Formula  Case  Method  Remark  ¹⁴N quadrupole coupling constant e²qQ/h [MHz]
AlN  C_N–O_N center, charge -1, spin 1/2, about Cs symmetry, nucleus: N with 4 Al at 1.87 to 1.90 Å, 1.9 Å from the atom with the most spin, mean of 2 alike  r²SCAN on HSE06 geometries  this charge is never the stable one; the sign means little, as η is near 1  -0.17